DFT results

We ran DD-r²SCAN on Tc substituting for Hf in monoclinic hafnium oxide (space group P2_1/c, no. 14) (spin state with total moment 1 μB for defect charge -4 and 0 μB for defect charge -5) (remark: one charge is never the lowest (negative U); such barriers missed their lab check, and real ones can be far lower) and found that its classical electron-capture energy barrier from the crossing of the configuration-coordinate curves, initial charge -4 is 0.00 eV and its ΔEb for e⁻ capture (Marcus), initial charge state -4 is 0.00 eV.